{"formula": "GdHoO2Se", "sg": "P3m1", "xc": "DFT-r2SCAN", "formation enthalpy [eV atom⁻¹]": -3.4}
{"formula": "NaRaBS₃", "sg": "C2/m", "xc": "DFT-r2SCAN", "energy above hull (E_hull) [meV/atom]": 0.0, "cohesive energy of the solid [eV atom⁻¹]": 4.39, "ρ [g cm⁻³]": 4.11, "formation energy with SOC [eV atom⁻¹]": -1.456}
{"formula": "Tl3HgCd2F9", "sg": "P-3m1", "xc": "r²SCAN shifted to the HSE06 gap", "zero-frequency electronic refractive index": 1.75, "optical dielectric constant": 3.05, "optical constant n at 589 nm": 1.78, "Δn (long-wavelength limit)": 0.001, "refractive-index anisotropy at 589 nm": 0.001, "Abbe number Vd": 37}
{"formula": "FeAlF₅", "sg": "Immm", "xc": "r²SCAN+U", "mean Bader effective charge QB of Fe [e]": 1.63, "mean Bader effective charge QB of Al [e]": 2.65, "mean Bader effective charge QB of F [e]": -0.86}
{"formula": "Hf₃Zn₄Al₂", "sg": "C2/m", "xc": "DFT-r2SCAN", "plasma frequency [eV]": 3.99, "root mean square (RMS) electron velocity on the Fermi surface [×10⁵ m/s]": 5.21, "ρλ [×10⁻¹⁶ Ω m²]": 17.2, "lowest free-carrier plasma energy [eV]": 3.17, "maximum plasma frequency [eV]": 5.15, "ρλ product along the best axis [×10⁻¹⁶ Ω m²]": 12.0}
{"formula": "C₅H₉N₃S", "sg": "P-1", "xc": "r²SCAN+rVV10", "formation enthalpy [eV atom⁻¹]": -0.1}
{"formula": "SrNiZn₂Ga", "sg": "P4/mmm", "xc": "DFT-r2SCAN", "λ at the reflectance dip [nm]": 740, "dip reflectance [%]": 42}
{"formula": "CuGeIrS4", "sg": "Imma", "xc": "DFT-HSE06", "calculated minimum direct band gap [eV]": 1.42, "calculated Eg^SOC [eV]": 1.38, "calculated min. direct gap (incl. SOC) [eV]": 1.43}